First-principles data

At the DFT-LDA level, bcc metallic silver (remark: doubtful) shows a density of states within about 0.2 eV of the Fermi energy of 0.290 states/eV per atom.
According to GGA-PBEsol, ReMoS2Se2 in P3m1 has a density of states within about 0.2 eV of the Fermi energy of 0.473 states/eV per atom.
At the DFT-LDA level, anti-CdI2-type argentous oxide (+4.5% biaxial strain parallel to (0001)) shows a density of states within about 0.2 eV of the Fermi energy of 0.547 states/eV per atom, a mean magnitude of the group velocity on the Fermi surface of 4.351 10⁵ m/s, an elastic strain energy of 12.52 meV per atom and a ⟨σ∥⟩ (tension positive) of 3.098 GPa.
At the GGA-PBEsol level, NaLiBa6N2 in P-6m2 (+2% biaxial strain in the (0001) plane) shows a density of states within about 0.2 eV of the Fermi energy of 0.765 states/eV per atom, an elastic strain energy of 2.726 meV per atom and a ⟨σ∥⟩ (tension positive) of 0.563 GPa.
At the AM05 level, VInO2S2 in Cmmm shows a density of states within about 0.2 eV of the Fermi energy of 0.316 states/eV per atom.
At the optB88-vdW level, RuIrCo in Imm2 (-2.4% uniaxial strain along [001]) shows a density of states within about 0.2 eV of the Fermi energy of 1.160 states/eV per atom, a mean magnitude of the group velocity on the Fermi surface of 3.746 10⁵ m/s, a spin polarisation near the Fermi level of -13.94 % and a maximum local spin moment of 0.635 Bohr magnetons.
According to GGA-PBEsol, B11 AgTi has a density of states within about 0.2 eV of the Fermi energy of 0.578 states/eV per atom.
According to revPBE, HfWO4 in P4/mmm (-0.75% uniaxial strain along [001]) has a density of states within about 0.2 eV of the Fermi energy of 0.640 states/eV per atom.
At the PW91 level, HfCo2 in Fd-3m shows a density of states within about 0.2 eV of the Fermi energy of 1.266 states/eV per atom.
At the GGA-PBE level, Al4Ni2CoCu in Pmmm (+1% strain applied along the [010] axis) shows a density of states within about 0.2 eV of the Fermi energy of 0.463 states/eV per atom.
According to GGA-PBEsol, Ag4AsBr in R-3m has a density of states within about 0.2 eV of the Fermi energy of 0.171 states/eV per atom.
At the LDA (VWN) level, Sc5N4P in C2/m (-0.5% strain applied along the [010] axis) shows a density of states within about 0.2 eV of the Fermi energy of 0.089 states/eV per atom.
At the GGA-PBE level, CoCuSn2 in P-6m2 (-1% uniaxial strain along [11-20]) shows a density of states within about 0.2 eV of the Fermi energy of 0.770 states/eV per atom, an elastic strain energy of 0.453 meV per atom and an axial stress under uniaxial loading (tensile positive) of -0.671 GPa.
According to GGA-PBE, TiLiO2 in I4_1/amd has a density of states within about 0.2 eV of the Fermi energy of 0.317 states/eV per atom.
According to rSCAN, HgY in Pm-3m (+1% biaxial strain parallel to (001)) has a density of states within about 0.2 eV of the Fermi energy of 0.802 states/eV per atom, a mean magnitude of the group velocity on the Fermi surface of 4.559 10⁵ m/s, an elastic strain energy of 1.464 meV per atom and a ⟨σ∥⟩ (tension positive) of 0.894 GPa.
According to RPBE+D3, CuMgCaO3 in Imm2 (at p = 4 GPa) has a density of states within about 0.2 eV of the Fermi energy of 0.117 states/eV per atom.